| Compound | Symmetry | Theory | Remark | Formation energy referenced to the Pnnm phases of MgTa2S4 and MgTa2Se4 [meV/atom] |
|---|---|---|---|---|
| Ta2MgSe2S2 | Pnnm | revPBE0 | doubtful: it includes the strain energy of another functional's geometry | 5.852 |